Calculated properties

an unsupported (110) nanosheet comprising 8 cationic layers of m-Hf0.5Zr0.5O2 (P21/c) (Hf/Zr in alternate layers, double-sided adsorption, 3 HCl per side, cell area 38 Å²) was studied in r²SCAN+rVV10 (remark: not checked against measurements; sensitive to the arrangement of H), where its average nearest-neighbour bond length in cation plane 7 starting from the higher-vacuum-level face equals 2.158 Å and its average nearest-neighbour bond length in cation plane 8 starting from the higher-vacuum-level face equals 2.209 Å.